{"compound": "W2MoS5Se", "space_group": "No. 8", "system": "ε = +2% along [010], all other strain components zero", "method": "GFN1-xTB (tight binding)", "direction-averaged hole mass m_h (harmonic mean) [m_e]": 1.005}
{"compound": "WMoS3Se", "space_group": "No. 8", "system": "biaxial ε_∥ = +1.5%, (100) plane", "method": "PBE+D3(BJ)", "direction-averaged hole mass m_h (harmonic mean) [m_e]": 0.676, "E_strain [meV/atom]": 6.395, "mean in-plane stress σ_∥ (positive = tensile) [GPa]": 3.865}
{"compound": "La2RuAlO6", "space_group": "R-3", "system": "-0.5% uniaxial strain along [0001]", "method": "LDA (VWN)", "magnetization M [μ_B/atom]": 0.09}
{"compound": "TaNbAsP", "space_group": "No. 44", "system": "biaxial ε_∥ = -2.4%, (010) plane", "method": "optB86b-vdW", "density of states N(E) averaged over approximately E_F ± 0.2 eV [states/eV per atom]": 0.165, "mean Fermi speed [10⁵ m/s]": 3.692, "E_strain [meV/atom]": 16.71, "mean in-plane stress σ_∥ (positive = tensile) [GPa]": -6.845}
{"compound": "HgBr2", "system": "nanosheet", "method": "PBE", "calculated band gap [eV]": 2.09}
{"compound": "Cd6As3Sb", "space_group": "No. 166", "method": "MACE-MPA-0 (machine-learned potential)", "formation energy [eV atom⁻¹]": 0.07}
{"compound": "ScInO3", "space_group": "No. 155", "system": "biaxial ε_∥ = -4.5%, (0001) plane", "method": "PBE", "strain along the (0001) plane normal [%]": 4.531}
{"compound": "tetragonal CaTiO3 perovskite", "system": "biaxial ε_∥ = -2%, (001) plane", "method": "PBE+rVV10L", "calculated lowest direct bandgap [eV]": 2.331, "experiment": "unstrained CaTiO3 (orthorhombic perovskite, Pnma): smallest direct gap 3.5 eV (Gamma-Gamma, approximate)"}
{"compound": "Bi2Sb4Te9", "system": "nanosheet", "method": "rSCAN", "CBM effective mass [m_e]": 0.11}
{"compound": "Ge2ScGaS5", "space_group": "P3m1", "system": "at 2 GPa", "method": "rev-vdW-DF2", "relative volume change [%]": -3.617}
{"compound": "Mg2MoB6", "space_group": "No. 191", "method": "WC", "remark": "doubtful", "density of states N(E) averaged over approximately E_F ± 0.2 eV [states/eV per atom]": 0.256}
{"compound": "MgZn7O8", "space_group": "No. 160", "system": "biaxial ε_∥ = -1.5%, (10-10) plane", "method": "LDA", "CBM effective mass [m_e]": 0.14}
{"compound": "Na6TiCrO7", "space_group": "No. 7", "method": "r²SCAN", "maximum site-projected spin moment [μ_B]": 1.810}
{"compound": "WPCl", "system": "nanosheet", "method": "HSE06", "calculated lowest direct bandgap [eV]": 1.611}
{"compound": "Hf2Nb2CrN5", "space_group": "No. 139", "method": "PBE", "magnetization M [μ_B/atom]": 0.22}
{"compound": "AgCuN", "space_group": "No. 187", "method": "PW91", "remark": "doubtful: it includes the strain energy of another functional's geometry", "E − E(P63/mmc) [meV/atom]": -179.7}
{"compound": "MgS", "space_group": "No. 225", "system": "at the lattice parameters of MgSe", "method": "r²SCAN", "polycrystalline shear modulus in the Voigt-Reuss-Hill approximation [GPa]": 33.47, "polycrystalline Young's modulus (Hill) [GPa]": 78.90, "single-crystal elastic constant C11 [GPa]": 64.41, "single-crystal elastic constant C12 [GPa]": 29.15, "single-crystal elastic constant C44 [GPa]": 51.34}
{"compound": "MgGeZnO3", "space_group": "No. 156", "method": "MACE-MPA-0 (machine-learned potential)", "atomic volume [Å³/atom]": 13.6}
{"compound": "Zr3S", "space_group": "No. 182", "method": "PBEsol", "calculated band gap [eV]": 0.00}
{"compound": "LaLuO3", "space_group": "Pnma", "system": "+0.8% biaxial strain in the (010) plane", "method": "PBEsol", "maximum distance from La to its first-shell neighbors [Å]": 3.004, "strain along the (010) plane normal [%]": -0.721}
{"compound": "MnFeNi6", "space_group": "No. 123", "system": "biaxial ε_∥ = -2.4%, (001) plane", "method": "PBEsol", "density of states N(E) averaged over approximately E_F ± 0.2 eV [states/eV per atom]": 0.773, "spin polarization near the Fermi level [%]": -31.84, "maximum site-projected spin moment [μ_B]": 3.143, "E_strain [meV/atom]": 12.04, "mean in-plane stress σ_∥ (positive = tensile) [GPa]": -7.909}
{"compound": "CsAgF2", "space_group": "No. 166", "method": "LDA", "formation energy [eV atom⁻¹]": -1.88}
{"compound": "KSrVO4", "space_group": "No. 62", "system": "(100) plane strained biaxially by +3%, remaining dimensions unchanged", "method": "PBE", "E_strain [meV/atom]": 9.455, "mean in-plane stress σ_∥ (positive = tensile) [GPa]": 3.238}
{"compound": "Ba2PbMoO6", "space_group": "No. 123", "method": "PBE", "density ρ [g cm⁻³]": 7.139, "mean distance to the closest neighbouring atom [Å]": 2.228, "unit-cell parameter a [Å]": 4.263, "lattice parameter c [Å]": 8.625, "mean distance d_avg of the 6 nearest atoms from the Pb site [Å]": 2.231}